Simulation summary

Compound	Symmetry	System	Theory	Result
ordered Ba0.5Ca0.5Al3.5Ga0.5	#3	-	PBE	density of states within about 0.4 eV of the Fermi level 0.283 states/eV per atom; energy of mixing from BaCaAl8 and BaCaGa8 in the Cmmm structure 5.902 meV/atom
wurtzite mercuric telluride(10-10) surface	-	15.9 Å thick film	MACE-MPA-0 (machine-learned potential)	surface energy 0.08 J/m²